crystal  case  method  remark  result
dissociation of adsorbed RhCl₃ into adsorbed RhCl₂ and adsorbed Cl on Si-terminated MnP-type RhSi(011) (axes b < a < c) precovered with 12.6 Si atoms/nm²  1.58 nm² cell  harmonic transition-state theory on RPBE//rev-vdW-DF2  the surface itself rearranges; the layer rearranges into a higher form than its reference, and a lower one may exist; the search may have missed a lower arrangement of the layer; only an estimate, as no saddle converged; may be too fast, as any rise to the separated fragments isn't counted  log10 of the reaction probability per collision from the gas (300 °C) 0.0
reaction Si2Cl6* → 2 SiCl3* on Si-terminated tetragonal MoSi2(112) precovered with 3.2 PF3 per nm²  1.24 nm² cell  harmonic transition-state theory on optB88-vdW//rev-vdW-DF2  the same calculation in rev-vdW-DF2 missed its lab check on clean surfaces' barriers; a lower path may have been missed; only an estimate, as no saddle converged; may be too fast, as any rise to the separated fragments isn't counted  log10 of the reaction probability per collision from the gas (300 °C, if the layer doesn't block it) -2.0
the reaction Ir(CH2CHCH2)3* → Ir(CH2CHCH2)2(CH2CCH2)* + H* on Ir(111) precovered with 1.9 CH2CHCH2 per nm²  1.61 nm² cell  harmonic transition-state theory on optB88-vdW//rev-vdW-DF2  the same calculation in rev-vdW-DF2 missed its lab check on clean surfaces' barriers; any barrier to entering the layer is left out; may be too fast, as any rise to the separated fragments isn't counted  log10 of the reaction probability per collision from the gas (300 °C, if the layer doesn't block it) -0.2
bond scission in HCOOH* to give HCO* and OH* on Mo(110) with a pre-existing CH₂CHCH₂ adlayer of density 2.7 nm⁻²  1.12 nm² cell  harmonic transition-state theory on RPBE//rev-vdW-DF2  any barrier to entering the layer is left out  log10 of the reaction probability per collision from the gas (300 °C, if the layer doesn't block it) -4.7
cleavage of SiH₃N(CH₃)₂* into SiH₂N(CH₃)₂* and H* on the (100) face of Co/Si-terminated CoSi predosed with 0.6 iPr-dad per square nanometre  1.56 nm² cell, iPr-dad: 1,4-diisopropyl-1,4-diazabutadiene  harmonic transition-state theory on optB88-vdW//rev-vdW-DF2  the same calculation in rev-vdW-DF2 missed its lab check on clean surfaces' barriers; may be too fast, as any rise to the separated fragments isn't counted  log10 of the reaction probability per collision from the gas (300 °C, if the layer doesn't block it) 0.0
reaction Ni(dmap)2* → Ni(CH3N(CH3)CHCH(CH3)O)(dmap)* + H* on Ni/Si-terminated NiSi(111) precovered with 2.6 N(CH3)2 per nm²  1.54 nm² cell, dmap: 1-dimethylamino-2-propoxide  harmonic transition-state theory on rev-vdW-DF2  this method missed its lab check on clean surfaces' barriers; the layer rearranges into a higher form than its reference, and a lower one may exist; any barrier to entering the layer is left out; may be too fast, as any rise to the separated fragments isn't counted  log10 of the reaction probability per collision from the gas (300 °C, if the layer doesn't block it) -0.3
reaction Ru(CH2CHCHCH2)(PhEt)* → Ru(cyclo[C(CH2CH2)CHCHCHCHCH])(CH2CHCHCH2)* + H* on Ru(10-15) precovered with 11.8 H per nm²  1.69 nm² cell, PhEt: ethylbenzene  harmonic transition-state theory on RPBE//rev-vdW-DF2  may be too fast, as any rise to the separated fragments isn't counted  log10 of the reaction probability per collision from the gas (300 °C, if the layer doesn't block it) -19.1
bond scission in Rh(CH₂CHCH₂)(CO)₂* to give Rh(CO)₂* and CH₂CHCH₂* on Rh(111) with a pre-existing NH adlayer of density 6.0 nm⁻²  1.01 nm² cell  harmonic transition-state theory on optB88-vdW//rev-vdW-DF2  the same calculation in rev-vdW-DF2 missed its lab check on clean surfaces' barriers; the barrier may be too high, as the path starts above the reactants' lowest state; the layer rearranges into a higher form than its reference, and a lower one may exist; DFT didn't follow the whole path; may be too fast, as any rise to the separated fragments isn't counted  log10 of the reaction probability per collision from the gas (300 °C, if the layer doesn't block it) 0.0
MoO₂Br–Br bond-breaking step MoO₂Br₂* → MoO₂Br* + Br* on Si-terminated Mo₃Si(110) with 3.7 N(CH₃)₂ nm⁻² preadsorbed  1.35 nm² cell  harmonic transition-state theory on RPBE//rev-vdW-DF2  the barrier may be too high, as the path starts above the reactants' lowest state; the layer rearranges into a higher form than its reference, and a lower one may exist; the search may have missed a lower arrangement of the layer; may be too fast, as any rise to the separated fragments isn't counted  log10 of the reaction probability per collision from the gas (300 °C, if the layer doesn't block it) -13.2
reaction Ni(tmeda)Cl2* → Ni(CH3N(CH2)CH2CH2N(CH3)CH3)Cl2* + H* on Al/Ni-terminated NiAl(110) precovered with 7.3 CH3 per nm²  1.64 nm² cell, tmeda: tetramethylethylenediamine  harmonic transition-state theory on RPBE//rev-vdW-DF2  any barrier to entering the layer is left out; may be too fast, as any rise to the separated fragments isn't counted; may be bound too weakly, as this method favours another spin; further bonds break past the saddle  log10 of the reaction probability per collision from the gas (300 °C, if the layer doesn't block it) -24.1
Al(C₂H₅)₃* → Al(C₂H₅)₂* + C₂H₅* on Al-terminated RuAl(100) with 7.4 CO nm⁻² preadsorbed  1.07 nm² cell  harmonic transition-state theory on rev-vdW-DF2  this method missed its lab check on clean surfaces' barriers; the barrier may be too high, as the path starts above the reactants' lowest state; the surface itself rearranges; the layer rearranges into a higher form than its reference, and a lower one may exist; any barrier to entering the layer is left out; an earlier saddle may be higher; may be too fast, as any rise to the separated fragments isn't counted  log10 of the reaction probability per collision from the gas (300 °C, if the layer doesn't block it) -2.8
SiH₂Cl₂* → SiHCl₂* + H* on I-precovered, Si-terminated NbSi₂(10-12) (5.2 I/nm²)  1.53 nm² cell  harmonic transition-state theory on r2SCAN+rVV10//rev-vdW-DF2  the same calculation in rev-vdW-DF2 missed its lab check on clean surfaces' barriers; the layer rearranges into a higher form than its reference, and a lower one may exist; the barrier may be far too high, as the top wasn't joined to the reactant; any barrier to entering the layer is left out; no saddle, as the path falls straight to the products  log10 of the reaction probability per collision from the gas (300 °C, if the layer doesn't block it) -3.5
TaBr₅* → TaBr₄* + Br* on H-precovered, Al-terminated Al₃Ta(110) (17.2 H/nm²)  1.4 nm² cell  harmonic transition-state theory on rev-vdW-DF2  this method missed its lab check on clean surfaces' barriers; the saddle has no imaginary mode on a rigid slab; the surface itself rearranges; the layer rearranges into a higher form than its reference, and a lower one may exist; the search may have missed a lower arrangement of the layer; may include a further rebuilding of the surface; any barrier to entering the layer is left out; the saddle is mainly another motion than the bond's breaking; may be too fast, as any rise to the separated fragments isn't counted  log10 of the reaction probability per collision from the gas (300 °C, if the layer doesn't block it) 0.0
SiH₂Cl₂* → SiHCl₂* + H* over Si-terminated tetragonal WSi₂(112) in the presence of 9.6 CO per nm²  1.24 nm² cell  harmonic transition-state theory on optB88-vdW//rev-vdW-DF2  the same calculation in rev-vdW-DF2 missed its lab check on clean surfaces' barriers; the layer has a lower arrangement that the search missed; the surface itself rearranges; counts from the reactant's rearranged layer; the top may be too high, as its layer is in a higher form than the reactant's; the search may have missed a lower arrangement of the layer; may include a further rebuilding of the surface; the layer is metastable; only an estimate, as no saddle converged  log10 of the reaction probability per collision from the gas (300 °C, if the layer doesn't block it) -18.8
the reaction Ti(N(CH3)2)2Cl2* → Ti(N(CH3)2)2Cl* + Cl* on Si-terminated C54-TiSi2(111) precovered with 17.6 Ti per nm²  1.36 nm² cell  harmonic transition-state theory on optB88-vdW//rev-vdW-DF2  the same calculation in rev-vdW-DF2 missed its lab check on clean surfaces' barriers; the program warned about an electronic state; may be too fast, as any rise to the separated fragments isn't counted  log10 of the reaction probability per collision from the gas (300 °C) 0.0
reaction Pt(CH3)2(CO)2* → Pt(CH3)2(CO)* + CO* on Si-terminated PtSi(011) (axes b < a < c) precovered with 17.7 Pt per nm²  1.58 nm² cell  harmonic transition-state theory on rev-vdW-DF2  this method missed its lab check on clean surfaces' barriers; may be too fast, as any rise to the separated fragments isn't counted  log10 of the reaction probability per collision from the gas (300 °C) 0.0
SiH₃N(CH₃)₂_ad → N(CH₃)₂_ad + SiH₃_ad on Ta-precovered TaSi₂(10-12) (Si-term., 17.7 Ta_ad/nm²)  1.53 nm² cell  harmonic transition-state theory on optB88-vdW//rev-vdW-DF2  the same calculation in rev-vdW-DF2 missed its lab check on clean surfaces' barriers; the layer has a lower arrangement that the search missed; may be too fast, as any rise to the separated fragments isn't counted; further bonds break past the saddle  log10 of the reaction probability per collision from the gas (300 °C) 0.0
AlH₂(Me-amd)* → AlH₂* + Me-amd* on CoAl(110) (Al/Co termination)  Me-amd: N,N'-dimethylacetamidinate  harmonic transition-state theory on RPBE//rev-vdW-DF2  the path may rise further; a much lower path may exist; only an estimate, as no saddle converged  log10 of the reaction probability per collision from the gas (300 °C) -2.8
surface reaction SiH₂Cl₂* → SiH₂Cl* + Cl* over IrSi(011), Si-terminated, axes b < a < c, with a preadsorbed F density of 5.1 per nm²  1.57 nm² cell  harmonic transition-state theory on rev-vdW-DF2  this method missed its lab check on clean surfaces' barriers; any barrier to entering the layer is left out; only an estimate, as no saddle converged  log10 of the reaction probability per collision from the gas (300 °C, if the layer doesn't block it) -5.2
Al(CH₃)₂Cl* → Al(CH₃)₂* + Cl* on F-precovered, Al-terminated Al₃Ti(110) (15.0 F/nm²)  1.4 nm² cell  harmonic transition-state theory on RPBE//rev-vdW-DF2  the layer has a lower arrangement that the search missed; the surface itself rearranges; the layer rearranges into a higher form than its reference, and a lower one may exist; may include a further rebuilding of the surface; any barrier to entering the layer is left out; only an estimate, as no saddle converged; may be too fast, as any rise to the separated fragments isn't counted  log10 of the reaction probability per collision from the gas (300 °C, if the layer doesn't block it) -4.2
reaction CH4* → CH3* + H* on Al-terminated γ-TiAl(110) precovered with 10.2 CH3 per nm²  1.37 nm² cell  harmonic transition-state theory on optB88-vdW//rev-vdW-DF2  the same calculation in rev-vdW-DF2 missed its lab check on clean surfaces' barriers; the layer has a lower arrangement that the search missed; the surface itself rearranges; counts from the reactant's rearranged layer; may include a further rebuilding of the surface  log10 of the reaction probability per collision from the gas (300 °C, if the layer doesn't block it) -21.3
AlCl₃* → AlCl₂* + Cl* on Al-precovered Al/Sc-terminated Al₃Sc(111) (16.4 Al/nm²)  1.16 nm² cell  harmonic transition-state theory on optB88-vdW//rev-vdW-DF2  the same calculation in rev-vdW-DF2 missed its lab check on clean surfaces' barriers; the surface itself rearranges; may be too fast, as any rise to the separated fragments isn't counted; further bonds break past the saddle  log10 of the reaction probability per collision from the gas (300 °C) 0.0
reaction SiH3CH3* → CH3* + SiH3* on Ru/Si-terminated CsCl-type RuSi(110) precovered with 13.4 O per nm²  0.97 nm² cell  harmonic transition-state theory on rev-vdW-DF2  this method missed its lab check on clean surfaces' barriers; the layer has a lower arrangement that the search missed; the surface itself rearranges; counts from the reactant's rearranged layer; the top may be too high, as its layer is in a higher form than the reactant's; may include a further rebuilding of the surface  log10 of the reaction probability per collision from the gas (300 °C, if the layer doesn't block it) -35.7